Calculated properties

We ran r2SCAN+D3(BJ) on HfTa2Pt2S10 (space group C2/m) (+4.5% biaxial strain in the (001) plane, other dimensions held) and found that its average nearest-neighbor distance ⟨d_NN⟩ is 2.428 Å, its minimum first-shell coordination distance d_min of Pt is 2.386 Å and its longest Pt–neighbour distance in the first coordination sphere is 2.420 Å.
When monoclinic ordered In0.25Ga0.75Te0.5Se0.5 (space group Cm) is calculated with PET-OMat-S+D3(BJ) (machine-learned potential), the V/N is 28.4 Å3/atom.
When rhombohedral Ag3Cu2NiSb2 (space group R3m) is calculated with r²SCAN, the V/N is 16.9 Å3/atom.
We ran PBEsol on MnFe3B4 (space group C2/c) and found that its ΔH_f is -0.49 eV/atom.
We ran r²SCAN on orthorhombic PbV5Ge6 (space group C222) (in the PbSi5Ge6 lattice) and found that its net magnetic moment μ is 0.96 μB/atom.
When orthorhombic ordered Hf0.5Ti0.5NbSi2 (space group Pmmm) is calculated with HSE06, the ΔH_f is -0.46 eV/atom.
We ran LDA on monoclinic ordered Mg1.5Zn0.25Cd0.25PdSi (space group Cm) and found that its density of states within about 0.4 eV of the Fermi energy is 0.275 states/eV per atom.
We ran PBEsol on rhombohedral Ag5NiSn2 (space group R3m) and found that its ΔH_f is 0.01 eV/atom.